DFT results

BaMgPt2O6 (C2/m, no. 12) by r²SCAN -> net spin moment 0.00 μB per atom
Na4Ni2Si23 (P42/mmc, no. 131) by HSE06 -> net spin moment 0.00 μB per atom